According to DFT-PBEsol, a two-dimensional structure of SnSb$_{2}$S$_{2}$Te$_{2}$ (under an in-plane biaxial strain of +1%) (remark: without LO-TO splitting) has a highest Γ-point phonon frequency of 235 1/cm.